Formula	Case	Theory	Remark	Thermochemical onset at 0 K [eV]
gas-phase dissociative electron attachment e⁻ + GeMeI3 → GeI3⁻ + CH3	-	PBE0-D3(BJ)//ωB97X-D3(BJ)	not checked against measurements	-0.81
gas-phase dissociative ionization e⁻ + AlH2(NEtMe2) → AlH(NEtMe2) + H⁺ + 2 e⁻	-	r²SCAN-D4//ωB97X-D3(BJ)	not checked against measurements	16.34
electron-induced heterolytic cleavage POCl3 → POCl2⁺ + Cl⁻ in the gas phase	-	ωB97M-V//ωB97X-D3(BJ)	not checked against measurements	8.95
gas-phase electron-impact dissociative ionization ClCO + e⁻ → Cl⁺ + CO + 2e⁻	-	PBE0-D3(BJ)//ωB97X-D3(BJ)	not checked against measurements	13.65
reaction TaO(OH)2(g) + e⁻ → TaO(OH)⁺(g) + OH⁻(g) + e⁻	-	ωB97M-V//ωB97X-D3(BJ)	not checked against measurements	11.45
gas-phase dissociative ionization e⁻ + IrCp(C4H6) → IrCp⁺ + 1,3-C4H6 + 2 e⁻	ligand: butadiene	B2GP-PLYP-D3(BJ)//ωB97X-D3(BJ)	not checked against measurements	11.37
the gas-phase dissociative ionization e⁻ + iPrOH → CH3CH(CH2)OH⁺ (rearranged) + H + 2 e⁻	parent molecule: isopropanol	ωB97M-V//ωB97X-D3(BJ)	-	9.98
the gas-phase dissociative electron attachment e⁻ + ZnCpCl → ZnCl + Cp⁻	-	r²SCAN-D4//ωB97X-D3(BJ)	not checked against measurements	1.06
gas-phase dissociative electron attachment e⁻ + CMe2 → CMe + CH3⁻	-	CCSD(T)//ωB97X-D3(BJ)	not checked against measurements; a ground state's spin is unsure	3.43
gas-phase ion-pair formation e⁻ + MoOCl(NEt2) → MoCl(NEt2)⁺ (rearranged) + O⁻ + e⁻	-	ωB97M-V//ωB97X-D3(BJ)	not checked against measurements; a ground state's spin is unsure	11.58
e + POBr3 → Br + POBr2+ + 2e (dissociative ionization, gas phase)	-	r²SCAN-D4//ωB97X-D3(BJ)	not checked against measurements	11.46
gas-phase dissociative ionization e⁻ + InMe2(iPr) → InMe(iPr)⁺ + CH3 + 2 e⁻	-	CCSD(T)//ωB97X-D3(BJ)	not checked against measurements	8.39